Computed values

Calculations on GaAl2P2As (I-4m2, tetragonal) (ε_[110] = +1.5%, uniaxial) with PET-MAD-S 1.6 (machine-learned potential) yield a strain energy per atom of 1.211 meV per atom and a uniaxial stress (tension positive) of 1.240 GPa. Calculations on orthorhombic osmium diboride ((001) biaxial strain, ε = +1%) with PET-OMat-S (machine-learned potential) yield a strain energy per atom of 3.440 meV per atom and an average of the two in-plane principal stresses (tension taken as positive) of 5.809 GPa. With r2SCAN, we obtain for Cd2Zn2S3Se (Cmm2) (+3.6% uniaxial strain along [010]) a strain energy per atom of 5.856 meV per atom and a uniaxial stress (tension positive) of 2.236 GPa. Calculations on hexagonal cadmium telluride (ε_[0001] = -1%, uniaxial) with bond-order (force field) yield a strain energy per atom of 0.542 meV per atom and a uniaxial stress (tension positive) of -0.499 GPa. Calculations on Hf2S3Se (Pm) (-0.75% biaxial strain in the (100) plane) with LDA yield a strain energy per atom of 1.674 meV per atom and an average of the two in-plane principal stresses (tension taken as positive) of -1.317 GPa. Calculations on anti-Ruddlesden–Popper Ca4Bi2O (+1.5% shear deformation between [100] and [001]) with r2SCAN yield a strain energy per atom of 0.529 meV per atom and a σ_shear of 0.427 GPa. With rev-vdW-DF2, we obtain for Sb2S2Te (R-3m) (+1.5% biaxial strain in the (0001) plane, other dimensions held) a strain energy per atom of 3.507 meV per atom and an average of the two in-plane principal stresses (tension taken as positive) of 1.557 GPa. With PBEsol, we obtain for NaLiAg2HfS4 (P-42m, tetragonal) ((001) biaxial strain, ε = +1%) a strain energy per atom of 1.180 meV per atom and an average of the two in-plane principal stresses (tension taken as positive) of 0.776 GPa. Calculations on wurtzite boron nitride (+1.5% shear deformation between [11-20] and [1-100]) with PBEsol yield a strain energy per atom of 1.669 meV per atom and a σ_shear of 6.067 GPa. With r2SCAN, we obtain for zinc-blende MgSe (F-43m) (+1.2% biaxial strain in the (111) plane) a strain energy per atom of 2.131 meV per atom and an average of the two in-plane principal stresses (tension taken as positive) of 1.096 GPa. Calculations on Ca2SnTe3 (Immm, orthorhombic) (ε_[010] = +2%, uniaxial) with PET-OMAD-S (machine-learned potential) yield a strain energy per atom of 3.711 meV per atom and a uniaxial stress (tension positive) of 1.828 GPa. Calculations on ScSbSe (P4/nmm) (+3% uniaxial strain along [001]) with MACE-MPA-0 (machine-learned potential) yield a strain energy per atom of 6.243 meV per atom and a uniaxial stress (tension positive) of 2.592 GPa.